First-principles data

| formula | symmetry | theory | heat of formation [eV per atom] |
|---|---|---|---|
| zinc disulfide | P6$_{3}$/mmc | r2SCAN+rVV10 | -0.12 |